Q: What does DFT (r2SCAN) give for AlVO3 (R-3)?
A: The volume is 9.3 Å³ per atom.